Formula	Space group	System	Method	E_vac − E_CBM [eV]	experiment
K2HCl	R-3m, no. 166	(11-20) face, film thickness 4.3 Å	vdW-DF2	0.7	-
wurtzite InP	P63mc	(10-10) surface, 10.7 Å film	RPBE+D3	3.8	InP (F-43m): electron affinity 4.4 eV (approximate value)
ordered In0.4Ga0.4Al0.2P	Cm, no. 8	(010) face, film thickness 4.0 Å	HSE06@PBE	3.4	-
silver tantalate (AgTaO3)	R-3c, no. 167	(11-20) face, film thickness 10.9 Å	r2SCAN	3.5	-